Within r²SCAN+U, CsFePO4·6H2O (space group P1) is found to have a H–O nearest-neighbor distance of 0.99 angstrom, a P–O nearest-neighbor distance of 1.55 angstrom, a Fe–O nearest-neighbor distance of 2.12 angstrom and a Cs–O nearest-neighbor distance of 3.22 angstrom.
Within r²SCAN, TaAuZn2 (space group P4/mmm) is found to have an Au–Zn nearest-neighbor distance of 2.75 angstrom and a Ta–Zn nearest-neighbor distance of 2.82 angstrom.
Y2NiTe (space group R3m) was studied in r²SCAN+rVV10, where its Y–Ni nearest-neighbor distance equals 2.74 angstrom and its Y–Te nearest-neighbor distance equals 3.15 angstrom.
Pd5PtZn4 (space group P4/mmm) was studied in r²SCAN, where its Pd–Zn nearest-neighbor distance equals 2.58 angstrom and its Pd–Pt nearest-neighbor distance equals 2.81 angstrom.
Ce2NpZrN6 (space group P21/c) was studied in r²SCAN, where its Np–N nearest-neighbor distance equals 2.09 angstrom, its Zr–N nearest-neighbor distance equals 2.18 angstrom and its Ce–N nearest-neighbor distance equals 2.27 angstrom.
C11H8F7N2O3PS (space group Pc) was studied in r²SCAN+rVV10, where its C–H nearest-neighbor distance equals 1.08 angstrom, its C–F nearest-neighbor distance equals 1.33 angstrom, its C–N nearest-neighbor distance equals 1.34 angstrom, its O–S nearest-neighbor distance equals 1.45 angstrom and its P–F nearest-neighbor distance equals 1.59 angstrom.
Within r²SCAN, Mn3Ni4Al (space group I4/mmm) is found to have a Mn–Ni nearest-neighbor distance of 2.51 angstrom and a Ni–Al nearest-neighbor distance of 2.51 angstrom.
Ca5PdAg4 (space group P4/mmm) was studied in r²SCAN, where its Ca–Pd nearest-neighbor distance equals 3.07 angstrom and its Ca–Ag nearest-neighbor distance equals 3.17 angstrom.
Within r²SCAN+rVV10, BiIn3Te4 (space group Immm) is found to have an In–Te nearest-neighbor distance of 3.12 angstrom and a Bi–Te nearest-neighbor distance of 3.13 angstrom.
Within r²SCAN+rVV10, YCmSe3 (space group Cmcm) is found to have an Y–Se nearest-neighbor distance of 2.78 angstrom and a closest curium–selenium separation of 2.88 angstrom.
Within r²SCAN, Ca2ScSbO6 (space group C2/m) is found to have a Sb–O nearest-neighbor distance of 1.98 angstrom, a Sc–O nearest-neighbor distance of 2.08 angstrom and a Ca–O nearest-neighbor distance of 2.33 angstrom.
HfFeZn11 (space group C2/m) was studied in r²SCAN, where its nearest-neighbour Zn–Zn distance equals 2.49 angstrom, its Fe–Zn nearest-neighbor distance equals 2.52 angstrom and its Hf–Zn nearest-neighbor distance equals 3.00 angstrom.
Ba2Mg4Sn3Sb (space group P-4m2) was studied in r²SCAN, where its Mg–Sn nearest-neighbor distance equals 2.80 angstrom, its Mg–Sb nearest-neighbor distance equals 2.93 angstrom and its Ba–Mg nearest-neighbor distance equals 3.78 angstrom.
Li4CuNBr2 (space group Immm) was studied in r²SCAN, where its Cu–N nearest-neighbor distance equals 1.84 angstrom, its Li–N nearest-neighbor distance equals 1.98 angstrom and its Li–Br nearest-neighbor distance equals 2.66 angstrom.
Within r²SCAN, Cs3GeF7 (space group P4/mbm) is found to have a Ge–F nearest-neighbor distance of 1.80 angstrom and a Cs–F nearest-neighbor distance of 3.00 angstrom.
Cu4Zn (space group C2/m) was studied in r²SCAN, where its nearest-neighbour Cu–Cu distance equals 2.53 angstrom and its Cu–Zn nearest-neighbor distance equals 2.56 angstrom.
FeNi3Ga2 (space group P-3m1) was studied in r²SCAN, where its Ni–Ga nearest-neighbor distance equals 2.45 angstrom and its Fe–Ni nearest-neighbor distance equals 2.48 angstrom.
Zn2Ni3O8 (space group P63mc) was studied in r²SCAN+U, where its Ni–O nearest-neighbor distance equals 1.84 angstrom and its Zn–O nearest-neighbor distance equals 1.89 angstrom.
Rb2Np3IrO12 (space group R-3m) was studied in r²SCAN, where its Ir–O nearest-neighbor distance equals 1.96 angstrom, its Np–O nearest-neighbor distance equals 2.00 angstrom and its Rb–O nearest-neighbor distance equals 3.33 angstrom.
Within r²SCAN, Sc2PtCuAl4 (space group Amm2) is found to have a Cu–Al nearest-neighbor distance of 2.48 angstrom, a Pt–Al nearest-neighbor distance of 2.52 angstrom, a Sc–Cu nearest-neighbor distance of 2.71 angstrom and a Sc–Pt nearest-neighbor distance of 2.74 angstrom.
YCoBC (space group P4/nmm) was studied in r²SCAN, where its B–C nearest-neighbor distance equals 1.49 angstrom, its Co–B nearest-neighbor distance equals 2.14 angstrom and its Y–C nearest-neighbor distance equals 2.45 angstrom.
Within r²SCAN, LaPtAu11 (space group C2/m) is found to have a nearest-neighbour Au–Au distance of 2.72 angstrom, a Pt–Au nearest-neighbor distance of 2.77 angstrom and a La–Au nearest-neighbor distance of 3.26 angstrom.
LaScSi4 (space group Pbam) was studied in r²SCAN, where its nearest-neighbour Si–Si distance equals 2.29 angstrom, its Sc–Si nearest-neighbor distance equals 2.82 angstrom and its La–Si nearest-neighbor distance equals 3.20 angstrom.
Within r²SCAN, La4Rh3Pd (space group Pmm2) is found to have a Rh–Pd nearest-neighbor distance of 2.90 angstrom and a La–Rh nearest-neighbor distance of 2.95 angstrom.